According to PBEsol, the (100) surface of CoNiSi4 (Pmmn, #59) (3.8 Å thick) has a mean distance to the nearest neighbour of 2.280 Å, a distance between the film's outermost nuclei of 2.058 Å and a shortest distance between two atoms of 2.268 Å.